Calculated properties

Ir substituting for Co (site 1 of 7) in Rh5Co7 [P3m1] (14.3% Ir) was studied in vdW-DF-cx, where its average DOS within approximately ±0.4 eV of the Fermi level equals 1.273 states/eV per atom, its spin polarisation near the Fermi level equals -8.63 %, its cell spin magnetic moment equals 11.34 Bohr magnetons and its maximum atom-resolved spin moment equals 1.767 Bohr magnetons.
Within HISS, Ta2AuAl [Immm] is found to have an average DOS within approximately ±0.4 eV of the Fermi level of 0.408 states/eV per atom.
A neutral Ni-on-Cu antisite in NiAgCu2 [P4/mmm] (32-atom cell) was studied in DFT-r2SCAN, where its average DOS within approximately ±0.4 eV of the Fermi level equals 0.725 states/eV per atom.
RuAl5 [I4/mcm] was studied in TM, where its average DOS within approximately ±0.4 eV of the Fermi level equals 0.453 states/eV per atom.
A Ru dopant on a Ta site (Ru_Ta) in 1T-TaS2 (doped with 11.1% ruthenium) was studied in r2SCAN+rVV10, where its average DOS within approximately ±0.4 eV of the Fermi level equals 0.375 states/eV per atom.
An Al dopant on a B site (Al_B) in Fe2Rh6B [Fm-3m] (sublattice concentration 1/4) was studied in DFT-PBEsol, where its average DOS within approximately ±0.4 eV of the Fermi level equals 0.950 states/eV per atom, its spin polarisation near the Fermi level equals -6.44 %, its cell spin magnetic moment equals 32.94 Bohr magnetons and its maximum atom-resolved spin moment equals 3.302 Bohr magnetons.
A Ta dopant on a vanadium site (Ta_V) (9-fold site) in V3Al [P4/mmm] (doped with 4.17% tantalum) was studied in DFT-PBEsol, where its average DOS within approximately ±0.4 eV of the Fermi level equals 0.859 states/eV per atom.
A neutral Sr vacancy defect (v_Sr) in BaSr2AlO [Pmmm] (calculated in a cell of 30 atoms) was studied in DFT-r2SCAN, where its average DOS within approximately ±0.4 eV of the Fermi level equals 0.688 states/eV per atom.